First-principles data

[HSE06 (partly with r²SCAN force constants) + T-matrix and Boltzmann transport] zinc-blende SiC, Ge substitutional on C, neutral (remark: the same calculation in r2SCAN missed its lab check; may not be converged in the phonon mesh; rough, as it's largely extrapolated to long waves): lattice thermal conductivity κL (300 K, 1e21 defects/cm³) = 87.5 W m⁻¹ K⁻¹